First-principles data

According to MACE-MPA-0 (machine-learned potential), orthorhombic RhIn₂ [Cmc2₁, #36] has a volume of 23 Å³ per atom.

According to BLYP, tetragonal NbVBr₆ [I4/mmm, #139] has a volume of 37 Å³ per atom.

According to SCAN, Ag3Ga [Pm-3m] has a volume of 17 Å³ per atom.

At the DFT (PBEsol) level, tetragonal MgGa₂Ge [P4/mmm, #123] shows a volume of 18 Å³ per atom.

According to optB88-vdW, monoclinic Ge₂P₃N [P2₁, #4] has a volume of 18 Å³ per atom.

According to PET-OMat-S (machine-learned potential), rhombohedral Zr₆CN₅ [R32, #155] has a volume of 13 Å³ per atom.

According to AM05, tetragonal HfNbO₄ [I4̄m2, #119] (pressurized to 12 GPa) has a volume of 12 Å³ per atom.

At the r2SCAN+rVV10 level, trigonal HfMn₂S₆ [P3̄m1, #164] shows a volume of 20 Å³ per atom.

At the PET-OMat-S (machine-learned potential) level, tetragonal BeCN₂ [I4̄m2, #119] (uniaxial [001] strain of +1%) shows a volume of 10 Å³ per atom.

According to DFT (PBEsol), Li2Be2PSb [P4mm] has a volume of 15 Å³ per atom.

According to r2SCAN meta-GGA, tetragonal Ba₂TaSnO₆ [P4/mmm, #123] (pressurized to 16 GPa) has a volume of 13 Å³ per atom.

According to DFT (PBEsol), RhCuAl4 [R-3m] has a volume of 16 Å³ per atom.